DFT results

r2SCAN+rVV10 predicts that NdS(100) [Fm3̄m]/SmSF(001) [P4/nmm] has a shortest nearest-neighbour distance across the interface of 3.01 angstrom and an interface dipole of -1.96 eV. r2SCAN+rVV10 predicts that LiPd(101̄0) [P6̄m2]/SrMoO₄(001) [I4₁/a] has a shortest nearest-neighbour distance across the interface of 1.92 angstrom and an interface dipole of 0.936 eV. r2SCAN+rVV10 predicts that CuCrO₂(11̄02) [R3̄m]/Si(100) [Fd3̄m] has a shortest nearest-neighbour distance across the interface of 1.68 angstrom and an interface dipole of -0.927 eV. r2SCAN+rVV10 predicts that NbB₂(0001) [P6/mmm]/SrTa₂O₆(100) [Pnma] has a shortest nearest-neighbour distance across the interface of 1.97 angstrom and an interface dipole of 0.993 eV. r2SCAN+rVV10 predicts that Fe(111) [Im3̄m]/InSe(0001) [P6₃/mmc] has a shortest nearest-neighbour distance across the interface of 2.47 angstrom and an interface dipole of -0.844 eV. r2SCAN+rVV10 predicts that RuAl₂(001) [Fddd]/SiO₂(101̄0) [P3₂21], coincidence cell 4 has a shortest nearest-neighbour distance across the interface of 1.90 angstrom. r2SCAN+rVV10 predicts that Ti₄O₅(101) [I4/m]/CuBS₂(101) [I4̄2d] has a shortest nearest-neighbour distance across the interface of 2.15 angstrom and an interface dipole of -1.17 eV. r2SCAN+rVV10 gives Zr(101̄1) [P6₃/mmc]/SrS(100) [Fm3̄m] a shortest nearest-neighbour distance across the interface of 2.61 angstrom and an interface dipole of 1.66 eV. r2SCAN+rVV10 gives Mo(110) [Im3̄m]/Gd₃NbO₇(100) [Cmcm] a shortest nearest-neighbour distance across the interface of 2.09 angstrom and an interface dipole of 1.72 eV. r2SCAN+rVV10 gives Pnma GeSe(100) on I-42d CuPN2(100) a shortest nearest-neighbour distance across the interface of 1.85 angstrom and an interface dipole of -1.20 eV. r2SCAN+rVV10 gives Pt(111) [Fm3̄m]/Sr₄P₂O(101) [I4/mmm] a shortest nearest-neighbour distance across the interface of 2.29 angstrom and an interface dipole of 4.59 eV. r2SCAN+rVV10 gives LiPb(112̄0) [R3̄m]/Mg₂NF(001) [I4₁/amd] a shortest nearest-neighbour distance across the interface of 2.05 angstrom and an interface dipole of 1.00 eV.